Simulation summary

At the ωB97M(2) with measured sublimation enthalpies and rev-vdW-DF2's formation energy of the solid level, the reaction 2 Ni(Me-amd)2(g) + 11/2 [AlH(CH3)2]2(g) → Ni2Al3(s) + 2 Al(Me-amd)(CH3)2(g) + 6 Al(CH3)3(g) + 2 CH3NC(CH3)NCH2(g) + 13/2 H2(g) (Me-amd: N,N'-dimethylacetamidinate) (remark: the same calculation in ωB97M-V missed its lab check) shows a Δ$_{r}$H(298 K) of -0.68 eV.

According to ωB97M(2) with measured sublimation enthalpies, the reaction Mo(N(CH3)2)4(g) + 4 BH3(g) → Mo(s) + 4 BH2N(CH3)2(g) + 2 H2(g) (remark: the same calculation in ωB97M-V missed its lab check) has a Δ$_{r}$H(298 K) of -8.55 eV.

At the ωB97M(2) with measured sublimation enthalpies level, the reaction Ir(C2H4)2Cp(g) + 5/2 CH3OH(g) → Ir(s) + 9/2 C2H4(g) + 5/2 HCHO(g) (remark: the same calculation in ωB97M-V missed its lab check) shows a Δ$_{r}$H(298 K) of 3.32 eV.

At the ωB97M(2) with measured sublimation enthalpies level, Rh(CH$_{2}$CHCH$_{2}$)(CO)$_{2}$(g) + 3 HCOOH(g) → Rh(s) + 8 CO(g) + (11/2) H$_{2}$(g) (remark: the same calculation in ωB97M-V missed its lab check) shows a Δ$_{r}$H(298 K) of 4.97 eV.